DFT results

Sr6RhSb2, thin (10-10)-oriented layer, about 8 Å thick, orientation given in the ordered crystal's axes, with sodium in place of the outermost strontium by r²SCAN => DOS near EF (about ±0.2 eV) 0.358 states/eV per atom
orthorhombic Ti6CoNi2Pd3 (space group #65) by EAM (force field) (remark: doubtful: it relaxed to a cell whose proportions differ from the given one's by over 8%) => polycrystalline shear wave velocity 2.097 km/s, θD from elastic constants 283.4 K
tetragonal Ga2SiSe (space group #122) by LDA => computed band gap Eg 0.80 eV
tetragonal Ti2Ni2Cu2InAl (space group #115), neutral Ti monovacancy (V(Ti)) (14-fold site), 32 atoms/cell by HSE06 => DOS near EF (about ±0.4 eV) 0.387 states/eV per atom